Simulation summary

1. monoclinic Eu11Zn6Sb12 [C2/m]: r²SCAN+rVV10 (remark: the magnetic order is undecided) largest atomic moment 6.87 μB, magnetisation 1.09 T, size of the spin polarisation at Fermi level 78 %, lead of parallel spins over the best other order 4 meV per magnetic atom
2. monoclinic Cu4MnTe4 [C2/m]: r²SCAN (remark: the magnetic order is undecided) largest atomic moment 4.33 μB, magnetisation 0.24 T, size of the spin polarisation at Fermi level 23 %, lead of parallel spins over the best other order 5 meV per magnetic atom